HSE06 gives Al4Zn4Mg5 in I4/m, tetragonal a DOS near E_F (about ±0.4 eV) of 0.326 states/eV per atom.
r2SCAN predicts that CuPtTe4 in P2/m, monoclinic has a DOS near E_F (about ±0.4 eV) of 0.472 states/eV per atom.
PBEsol predicts that N substituting for O in Sc3PdO in Cmcm (1 in 6) has a DOS near E_F (about ±0.4 eV) of 0.807 states/eV per atom.
r²SCAN+D3(BJ)+SOC predicts that CaTi2O4 in Cmcm has a DOS near E_F (about ±0.4 eV) of 0.409 states/eV per atom.
r²SCAN+SOC gives Sc_Zr in ordered Hf0.25Zr0.25Ti0.5Si2 in Pmm2, orthorhombic (1 out of 4) a DOS near E_F (about ±0.4 eV) of 0.233 states/eV per atom.
PBEsol gives Sc_Ti in TiZr2Si2 in P4/mbm, tetragonal (1 out of 6) a DOS near E_F (about ±0.4 eV) of 0.839 states/eV per atom.
LDA gives AlB2-type yttrium diboride a DOS near E_F (about ±0.4 eV) of 0.350 states/eV per atom.
HSE06 gives V_Ti× in TiLaSb2 in P4/nmm, tetragonal (32-atom supercell) a DOS near E_F (about ±0.4 eV) of 0.514 states/eV per atom.
HSE06 predicts that a neutral Sn-on-Ca antisite in CaLaInSn in F-43m (32-atom cell) has a DOS near E_F (about ±0.4 eV) of 0.516 states/eV per atom.
HSE06 gives InYb3C in Pm-3m, cubic a DOS near E_F (about ±0.4 eV) of 1.233 states/eV per atom.
HSE12s predicts that V_Hf× (8-fold site) in Al2Cu3CoHf2 in P3m1, trigonal (32-atom supercell) has a DOS near E_F (about ±0.4 eV) of 0.415 states/eV per atom.
optB88-vdW gives ZrIr3B4 in P63/m a DOS near E_F (about ±0.4 eV) of 0.271 states/eV per atom.
PBEsol gives Pt substituting for Al (site 1 of 3) in TiAl2 in Cmmm (1 in 24) a DOS near E_F (about ±0.4 eV) of 0.503 states/eV per atom.
LDA gives alpha′-InAg3 (remark: doubtful) a DOS near E_F (about ±0.4 eV) of 0.324 states/eV per atom.
LDA predicts that Mo7Ti in P4/mmm, tetragonal has a DOS near E_F (about ±0.4 eV) of 0.571 states/eV per atom.
HSEsol gives Te_Bi (site 2 of 2) in Bi6Y5La in C2/m, monoclinic (1 out of 18) (remark: doubtful) a DOS near E_F (about ±0.4 eV) of 0.141 states/eV per atom.